A defect pair of oxygen-site carbon and hafnium-site tungsten (C_O–W_Hf) in monoclinic hafnium dioxide (charge -1, spin 1/2, on the O site with 4 Hf at a mean 2.20 Å, about C1 symmetry, nucleus: Hf with 7 O at 2.04 to 2.27 Å, 3.43 Å from the atom with the most spin) was studied in HSE06 (remark: hardly checked against measurements for such a metal; the isotropic part lacks core polarization), where its ¹⁷⁷Hf HFC principal value Aii (lowest in magnitude) equals 16.0 MHz, its ¹⁷⁷Hf principal hyperfine coupling constant (middle by magnitude) equals 16.8 MHz and its principal component of A(¹⁷⁷Hf) with the largest absolute value equals 17.6 MHz.